Computed values

orthorhombic B6NAs5 (space group No. 25), lattice parameters set to B6NP5 values | HSE06 hybrid DFT | calculated direct gap E_g,dir: 0.890 eV